Calculated properties

Ti9Zn3C2N (space group P-3m1); SG4 (remark: doubtful: it includes the strain energy of another functional's geometry); energy of mixing ΔE_mix (reference states: Ti3ZnN and Ti3ZnC, both in space group Pm-3m) -2.129 meV per atom